Calculated properties

Calculations on ZrMoWO8 (Cm, #8) (-1.5% uniaxial strain along [010]) with SevenNet-0 (machine-learned potential) yield a volume of 18.1 Å3/atom.

With PBEsol, we obtain for GdAgOSe (P4/nmm) a lattice constant a of 3.945 angstrom, a unit cell dimension c of 9.186 angstrom, a density of 8.363 g/cm^3 and a mean nearest-neighbour (NN) spacing of 2.506 angstrom.